Computed values

At the scalar-relativistic LDA level, an isolated Be⁰–Mo⁰ atom pair (lowest state identified, atoms colliding head-on, vs. initial relative kinetic energy) (remark: not checked against measurements) shows a minimum approach distance at an energy of 1000 eV of 0.3522 angstrom and a minimum approach distance at an energy of 3000 eV of 0.2108 angstrom.
According to scalar-relativistic Hartree-Fock, an isolated Ni⁰–Sb⁰ atom pair (lowest state identified, atoms colliding head-on, vs. initial relative kinetic energy) (remark: not checked against measurements) has a minimum approach distance at an energy of 3 eV of 2.007 angstrom, a minimum approach distance at an energy of 10 eV of 1.674 angstrom, a minimum approach distance at an energy of 30 eV of 1.398 angstrom, a minimum approach distance at an energy of 100 eV of 1.110 angstrom, a minimum approach distance at an energy of 300 eV of 0.869 angstrom and a minimum approach distance at an energy of 1000 eV of 0.624 angstrom.
According to scalar-relativistic CCSD(T), an isolated Mn⁰–Mo⁰ atom pair (lowest state identified, atoms colliding head-on, vs. initial relative kinetic energy) (remark: not checked against measurements) has a minimum approach distance at an energy of 10 eV of 1.382 angstrom, a minimum approach distance at an energy of 30 eV of 1.210 angstrom, a minimum approach distance at an energy of 100 eV of 0.992 angstrom, a minimum approach distance at an energy of 300 eV of 0.795 angstrom, a minimum approach distance at an energy of 1000 eV of 0.594 angstrom and a minimum approach distance at an energy of 3000 eV of 0.4121 angstrom.
According to scalar-relativistic ωB97M-V, an isolated Ga⁰–Ge⁰ atom pair (lowest state identified, atoms colliding head-on, vs. initial relative kinetic energy) (remark: not checked against measurements) has a minimum approach distance at an energy of 1000 eV of 0.575 angstrom and a minimum approach distance at an energy of 3000 eV of 0.4004 angstrom.
According to scalar-relativistic Hartree-Fock, an isolated pair of neutral S and Se atoms (lowest electronic state found, head-on collision, by centre-of-mass energy) (remark: not checked against measurements) has a minimum approach distance at an energy of 1 eV of 1.680 angstrom, a minimum approach distance at an energy of 3 eV of 1.610 angstrom, a minimum approach distance at an energy of 10 eV of 1.463 angstrom, a minimum approach distance at an energy of 30 eV of 1.268 angstrom, a minimum approach distance at an energy of 100 eV of 0.998 angstrom and a minimum approach distance at an energy of 300 eV of 0.736 angstrom.
At the scalar-relativistic ωB97M-V level, an isolated As⁰–Tc⁰ atom pair (lowest state identified, atoms colliding head-on, vs. initial relative kinetic energy) (remark: not checked against measurements) shows a minimum approach distance at an energy of 1000 eV of 0.623 angstrom and a minimum approach distance at an energy of 3000 eV of 0.4499 angstrom.
At the scalar-relativistic Hartree-Fock level, an isolated S⁰–Mn⁰ atom pair (lowest state identified, atoms colliding head-on, vs. initial relative kinetic energy) (remark: not checked against measurements) shows a minimum approach distance at an energy of 1000 eV of 0.467 angstrom and a minimum approach distance at an energy of 3000 eV of 0.3085 angstrom.
At the scalar-relativistic PBE0 level, an isolated He⁰–Au⁰ atom pair (lowest state identified, atoms colliding head-on, vs. initial relative kinetic energy) (remark: not checked against measurements) shows a minimum approach distance at an energy of 1000 eV of 0.3054 angstrom and a minimum approach distance at an energy of 3000 eV of 0.1864 angstrom.